Hg<sub>3</sub>Mg<sub>3</sub>Se<sub>5</sub>Te (P3m1) by PET-OMAD-S (machine-learned potential) => volume 28.5 Å³ per atom
HgSe<sub>2</sub>TeZn<sub>2</sub> (Imm2) by HISS => volume 26.4 Å³ per atom
Li2PdGa (F-43m) by GGA-PBEsol => volume 13.6 Å³ per atom
FrBrCl (C2/m), at 2 GPa by PET-MAD-S 1.6+D3(BJ) (machine-learned potential) => volume 36.3 Å³ per atom